DFT results

baddeleyite (zirconium(IV) oxide), Ti_{Zr} defect, total magnetic moment 0 μB for q = 0 and 1 μB for q = -1 / DD-r2SCAN (remark: such values missed their lab check) / relaxation energy (charge 0, from the geometry of charge -1): 1.04 eV / Huang Rhys factor (charge 0, from the geometry of charge -1): 17 / effective phonon energy (charge 0, along the 0/-1 configuration coordinate): 55 meV / relaxation energy (charge -1, from the geometry of charge 0): 1.10 eV / Huang Rhys factor (charge -1, from the geometry of charge 0): 19 / effective phonon energy (charge -1, along the 0/-1 configuration coordinate): 52 meV
HfSiO4 (I41/amd), N on O's site, net spin 0 μB at charge +5 and 1 μB at charge +4, in a metastable form at charge +4 / r²SCAN (remark: it has rearranged away from the named sites; the same atoms are lower as another defect; a lower electronic state was found; an unsure charge correction; such values missed their lab check) / relaxation energy (charge +5, from the geometry of charge +4): 3.07 eV
corundum (aluminum(III) oxide), V_{O}–V_{O}, total magnetic moment 0 μB for q = +2 and 1 μB for q = +1 / HISS (remark: such values missed their lab check) / relaxation energy (charge +2, from the geometry of charge +1): 1.20 eV / Huang Rhys factor (charge +2, from the geometry of charge +1): 18 / effective phonon energy (charge +2, along the +2/+1 configuration coordinate): 56 meV / relaxation energy (charge +1, from the geometry of charge +2): 1.18 eV / Huang Rhys factor (charge +1, from the geometry of charge +2): 18 / effective phonon energy (charge +1, along the +2/+1 configuration coordinate): 55 meV
indium gallium zinc oxide (InGaZnO4) (P2/m), Ga_{Zn}–W_{In}, with an ordered cation distribution, In sublattice site surrounded by 6 O at 2.19 Å on average, net spin moment 1 μB when the charge is +3 and 2 μB when it is +2 / HISS (remark: the pair isn't bound at some charges; such values missed their lab check) / relaxation energy (charge +3, from the geometry of charge +2): 1.10 eV / Huang Rhys factor (charge +3, from the geometry of charge +2): 23 / effective phonon energy (charge +3, along the +3/+2 configuration coordinate): 43 meV / relaxation energy (charge +2, from the geometry of charge +3): 1.11 eV / Huang Rhys factor (charge +2, from the geometry of charge +3): 24 / effective phonon energy (charge +2, along the +3/+2 configuration coordinate): 41 meV
cubic diamond (carbon), Se_{C} defect, M_tot = 0 μ_B at q = 0, M_tot = 1 μ_B at q = -1, metastable state at q = 0 / HSE06 (remark: such values missed their lab check) / relaxation energy (charge 0, from the geometry of charge -1): 0.21 eV / Huang Rhys factor (charge 0, from the geometry of charge -1): 3.3 / effective phonon energy (charge 0, along the 0/-1 configuration coordinate): 65 meV / relaxation energy (charge -1, from the geometry of charge 0): 0.19 eV / Huang Rhys factor (charge -1, from the geometry of charge 0): 3.1 / effective phonon energy (charge -1, along the 0/-1 configuration coordinate): 61 meV
zinc-blende indium monophosphide (F-43m), As_{In} defect, total magnetic moment 0 μB for q = +2 and 1 μB for q = +1 / HSE06 (remark: such values missed their lab check) / relaxation energy (charge +2, from the geometry of charge +1): 0.26 eV / Huang Rhys factor (charge +2, from the geometry of charge +1): 10 / effective phonon energy (charge +2, along the +2/+1 configuration coordinate): 25 meV / relaxation energy (charge +1, from the geometry of charge +2): 0.27 eV / Huang Rhys factor (charge +1, from the geometry of charge +2): 11 / effective phonon energy (charge +1, along the +2/+1 configuration coordinate): 24 meV
diamond cubic elemental silicon (Fd-3m), Sb_{Si}–Sb_{Si}, total magnetic moment 0 μB for q = +2 and 1 μB for q = +1 / DD-r2SCAN (remark: the pair isn't bound at some charges; depends on the cell's size; such values missed their lab check) / relaxation energy (charge +2, from the geometry of charge +1): 0.01 eV / Huang Rhys factor (charge +2, from the geometry of charge +1): 0.54 / effective phonon energy (charge +2, along the +2/+1 configuration coordinate): 26 meV / relaxation energy (charge +1, from the geometry of charge +2): 0.01 eV / Huang Rhys factor (charge +1, from the geometry of charge +2): 0.52 / effective phonon energy (charge +1, along the +2/+1 configuration coordinate): 23 meV
4H-carborundum (P63mc), P_{C}–P_{Si}, hk configuration, C(h) and Si(k) sites, total magnetic moment 0 μ_B for q = +2 and 1 μ_B for q = +1 / r²SCAN (remark: one charge is never the lowest (negative U); the pair isn't bound at some charges; from an extrapolated curve; such values missed their lab check) / relaxation energy (charge +1, from the geometry of charge +2): 0.47 eV / Huang Rhys factor (charge +1, from the geometry of charge +2): 10
wurtzite beryllium monoxide, V_{O} defect, total magnetic moment 0 μB for q = -2 and 1 μB for q = -3 / HISS (remark: a lower electronic state was found; one charge is never the lowest (negative U); such values missed their lab check) / relaxation energy (charge -2, from the geometry of charge -3): 2.36 eV / relaxation energy (charge -3, from the geometry of charge -2): 1.48 eV
BN (F-43m), Ti on B's site, net spin 0 μB at charge +1 and 1 μB at charge 0 / DD-r2SCAN (remark: such values missed their lab check) / relaxation energy (charge +1, from the geometry of charge 0): 0.54 eV / Huang Rhys factor (charge +1, from the geometry of charge 0): 4.5 / effective phonon energy (charge +1, along the +1/0 configuration coordinate): 111 meV / relaxation energy (charge 0, from the geometry of charge +1): 0.56 eV / Huang Rhys factor (charge 0, from the geometry of charge +1): 4.6 / effective phonon energy (charge 0, along the +1/0 configuration coordinate): 113 meV
m-hafnium(IV) oxide, F_{O}–Ti_{Hf}, O site type: 3 × Hf at mean 2.08 Å, spin polarization 0 μB at q = +1 and 1 μB at q = 0, metastable minimum used for q = 0 / HSE06 (remark: such values missed their lab check) / relaxation energy (charge +1, from the geometry of charge 0): 1.07 eV / Huang Rhys factor (charge +1, from the geometry of charge 0): 20 / effective phonon energy (charge +1, along the +1/0 configuration coordinate): 48 meV / relaxation energy (charge 0, from the geometry of charge +1): 1.11 eV / Huang Rhys factor (charge 0, from the geometry of charge +1): 22 / effective phonon energy (charge 0, along the +1/0 configuration coordinate): 45 meV
rutile titanium(IV) oxide (P42/mnm), Re_{Ti} defect, total magnetic moment 0 μB for q = +3 and 1 μB for q = +2 / r²SCAN (remark: depends on the cell's size; such values missed their lab check) / relaxation energy (charge +3, from the geometry of charge +2): 0.87 eV / Huang Rhys factor (charge +3, from the geometry of charge +2): 22 / effective phonon energy (charge +3, along the +3/+2 configuration coordinate): 32 meV / effective phonon energy (charge +2, along the +3/+2 configuration coordinate): 31 meV
α-quartz silicon(IV) oxide (P3221), Ge_{Si}–Na_{i}, M_tot = 0 μ_B at q = +1, M_tot = 1 μ_B at q = 0, metastable state at q = +1 / HISS (remark: one charge is never the lowest (negative U); such values missed their lab check) / relaxation energy (charge +1, from the geometry of charge 0): 3.13 eV
wurtzite aluminium nitride (P63mc), C_{Al} defect, total magnetic moment 1 μB for q = +2 and 0 μB for q = +1 / HISS (remark: such values missed their lab check) / relaxation energy (charge +1, from the geometry of charge +2): 1.42 eV
ordered Hf0.5Zr0.5O2 (Pc), Ta_{Hf}–H_{i}, M_tot = 1 μ_B at q = +1, M_tot = 0 μ_B at q = 0, metastable state at q = +1 / HISS (remark: one charge is never the lowest (negative U); a lower electronic state was found; such values missed their lab check) / relaxation energy (charge +1, from the geometry of charge 0): 2.83 eV / relaxation energy (charge 0, from the geometry of charge +1): 3.22 eV
zinc-blende gallium monophosphide, Pt_{Ga} defect, total magnetic moment 1 μB for q = -2 and 0 μB for q = -3 / DD-r2SCAN (remark: such values missed their lab check) / relaxation energy (charge -2, from the geometry of charge -3): 0.19 eV / Huang Rhys factor (charge -2, from the geometry of charge -3): 11 / effective phonon energy (charge -2, along the -2/-3 configuration coordinate): 16 meV / relaxation energy (charge -3, from the geometry of charge -2): 0.17 eV / Huang Rhys factor (charge -3, from the geometry of charge -2): 10 / effective phonon energy (charge -3, along the -2/-3 configuration coordinate): 15 meV
β-trisilicon tetranitride, C_{Si} defect, total magnetic moment 1 μB for q = +1 and 0 μB for q = 0 / DD-r2SCAN (remark: such values missed their lab check) / relaxation energy (charge 0, from the geometry of charge +1): 1.64 eV
ZB gallium monoarsenide, Be_{Ga}–V_{As}, total magnetic moment 0 μB for q = +2 and 1 μB for q = +1 / r²SCAN (remark: one charge is never the lowest (negative U); such values missed their lab check) / relaxation energy (charge +2, from the geometry of charge +1): 0.45 eV / Huang Rhys factor (charge +2, from the geometry of charge +1): 36 / effective phonon energy (charge +2, along the +2/+1 configuration coordinate): 12 meV / relaxation energy (charge +1, from the geometry of charge +2): 0.35 eV / Huang Rhys factor (charge +1, from the geometry of charge +2): 31 / effective phonon energy (charge +1, along the +2/+1 configuration coordinate): 11 meV
α-gallium mononitride, Li_{Ga}–F_{i}, total magnetic moment 1 μB for q = -2 and 0 μB for q = -3 / DD-r2SCAN (remark: the pair isn't bound at some charges; such values missed their lab check) / relaxation energy (charge -2, from the geometry of charge -3): 1.01 eV / Huang Rhys factor (charge -2, from the geometry of charge -3): 28 / effective phonon energy (charge -2, along the -2/-3 configuration coordinate): 33 meV / relaxation energy (charge -3, from the geometry of charge -2): 1.07 eV / Huang Rhys factor (charge -3, from the geometry of charge -2): 26 / effective phonon energy (charge -3, along the -2/-3 configuration coordinate): 37 meV
magnesium monoxide (MgO) (Fm-3m), Hf_{Mg} defect, total magnetic moment 1 μB for q = +1 and 2 μB for q = 0 / HSE06 (remark: such values missed their lab check) / relaxation energy (charge +1, from the geometry of charge 0): 1.26 eV / Huang Rhys factor (charge +1, from the geometry of charge 0): 18 / effective phonon energy (charge +1, along the +1/0 configuration coordinate): 65 meV / effective phonon energy (charge 0, along the +1/0 configuration coordinate): 65 meV / emission width at 0 K (hole capture at charge 0): 0.70 eV
c-boron monoarsenide, Cr_{B} defect, total magnetic moment 3 μB for q = 0 and 4 μB for q = -1 / r²SCAN (remark: such values missed their lab check) / relaxation energy (charge 0, from the geometry of charge -1): 0.16 eV / Huang Rhys factor (charge 0, from the geometry of charge -1): 10 / effective phonon energy (charge 0, along the 0/-1 configuration coordinate): 15 meV / relaxation energy (charge -1, from the geometry of charge 0): 0.13 eV / Huang Rhys factor (charge -1, from the geometry of charge 0): 8.3 / effective phonon energy (charge -1, along the 0/-1 configuration coordinate): 16 meV
monoclinic gallium sesquioxide, As_{Ga} defect, Ga site type: 6 × O at mean 2.00 Å, spin polarization 1 μB at q = +1 and 0 μB at q = 0, metastable minimum used for q = +1 / r²SCAN (remark: one charge is never the lowest (negative U); such values missed their lab check) / relaxation energy (charge +1, from the geometry of charge 0): 1.11 eV / Huang Rhys factor (charge +1, from the geometry of charge 0): 24 / effective phonon energy (charge +1, along the +1/0 configuration coordinate): 39 meV / relaxation energy (charge 0, from the geometry of charge +1): 1.08 eV / Huang Rhys factor (charge 0, from the geometry of charge +1): 24 / effective phonon energy (charge 0, along the +1/0 configuration coordinate): 38 meV
bixbyite yttrium sesquioxide, F_{O} defect, M_tot = 1 μ_B at q = 0, M_tot = 0 μ_B at q = -1, metastable state at q = -1 / HSE06 (remark: a lower electronic state was found; such values missed their lab check) / relaxation energy (charge 0, from the geometry of charge -1): 0.91 eV / Huang Rhys factor (charge 0, from the geometry of charge -1): 22 / effective phonon energy (charge 0, along the 0/-1 configuration coordinate): 34 meV / relaxation energy (charge -1, from the geometry of charge 0): 0.74 eV / Huang Rhys factor (charge -1, from the geometry of charge 0): 18 / effective phonon energy (charge -1, along the 0/-1 configuration coordinate): 32 meV
wurtzite zinc monoxide, Ni_{Zn} defect, total magnetic moment 3 μB for q = +1 and 2 μB for q = 0 / r²SCAN (remark: such values missed their lab check) / relaxation energy (charge +1, from the geometry of charge 0): 0.64 eV / Huang Rhys factor (charge +1, from the geometry of charge 0): 14 / effective phonon energy (charge +1, along the +1/0 configuration coordinate): 40 meV / relaxation energy (charge 0, from the geometry of charge +1): 0.68 eV / Huang Rhys factor (charge 0, from the geometry of charge +1): 15 / effective phonon energy (charge 0, along the +1/0 configuration coordinate): 40 meV